Task: estimate the DFT-PBEsol result for 4H-silver in P63/mmc, No. 194 (uniaxial [11-20] strain of +2.4%).
Answer: average DOS within approximately ±0.2 eV of the Fermi level 0.274 states/eV per atom, avg. Fermi velocity vF 13.44 10⁵ m/s, strain energy 3.041 meV/atom and stress along the uniaxial loading direction (positive for tension) 2.249 GPa

Q: What does DFT (LDA) give for Ti2W in I4/mmm (+3% biaxial strain in the (001) plane, other dimensions held)?
A: The average DOS within approximately ±0.2 eV of the Fermi level is 1.802 states/eV per atom and the avg. Fermi velocity vF is 2.388 10⁵ m/s.

Task: estimate the DFT-PBEsol result for Cl6 Li2 Ru1 in R-3, No. 148.
Answer: average DOS within approximately ±0.2 eV of the Fermi level 0.623 states/eV per atom, spin polarization P close to the Fermi level -99.87 % and largest single-site spin moment (m_max) 1.379 Bohr magnetons

Task: estimate the r2SCAN+SOC result for HfCo2Ga in Fm-3m (-3% uniaxial strain along [111]).
Answer: average DOS within approximately ±0.2 eV of the Fermi level 0.329 states/eV per atom, largest single-site spin moment (m_max) 0.742 Bohr magnetons and maximum absolute site-resolved orbital moment m_orb 0.020 Bohr magnetons

Q: What does DFT-PBEsol give for As2 Ga3 In1 N2 in R3m, No. 160?
A: The average DOS within approximately ±0.2 eV of the Fermi level is 0.255 states/eV per atom.

Task: estimate the HSE06+D3(BJ) result for As1 Ca1 Mn1 in P4/nmm, No. 129 (fixed BaMnAs cell) (remark: doubtful: it relaxed to a cell whose proportions differ from the given one's by over 8%).
Answer: average DOS within approximately ±0.2 eV of the Fermi level 0.157 states/eV per atom, spin polarization P close to the Fermi level -53.96 % and largest single-site spin moment (m_max) 4.330 Bohr magnetons

Task: estimate the vdW-DF2 result for C1 Ge4 Si1 Sn2 in Fmm2, No. 42 (uniaxial [001] strain of +0.8%).
Answer: average DOS within approximately ±0.2 eV of the Fermi level 0.108 states/eV per atom, strain energy 0.258 meV/atom and stress along the uniaxial loading direction (positive for tension) 0.534 GPa

Task: estimate the DFT-PBEsol result for Ti6Ga2P in P-62m.
Answer: average DOS within approximately ±0.2 eV of the Fermi level 0.823 states/eV per atom, G_VRH 79.92 GPa, Young's modulus E in the Hill approximation 201.6 GPa, elastic stiffness constant C11 248.5 GPa, elastic stiffness constant C12 82.41 GPa and elastic stiffness constant C13 101.6 GPa

Task: estimate the rSCAN result for Si6 Ta1 Ti2 in C222, No. 21.
Answer: average DOS within approximately ±0.2 eV of the Fermi level 0.280 states/eV per atom

Task: estimate the DFT-PBEsol result for Pb3 Pt5 in Cmmm, No. 65.
Answer: average DOS within approximately ±0.2 eV of the Fermi level 0.548 states/eV per atom

Task: estimate the DFT-HSE06 result for La1 Mg1 Zn1 in P-62m, No. 189.
Answer: average DOS within approximately ±0.2 eV of the Fermi level 0.724 states/eV per atom, G_VRH 20.52 GPa, Young's modulus E in the Hill approximation 53.10 GPa, elastic stiffness constant C11 60.53 GPa, elastic stiffness constant C12 34.08 GPa and elastic stiffness constant C13 30.22 GPa

Q: What does DFT-r2SCAN give for FeTe in Fm-3m (remark: not the ground state; doubtful: the run may have ended in a false, metastable or unconverged electronic or spin state)?
A: The average DOS within approximately ±0.2 eV of the Fermi level is 2.315 states/eV per atom, the avg. Fermi velocity vF is 1.698 10⁵ m/s and the spin polarization P close to the Fermi level is -80.08 %.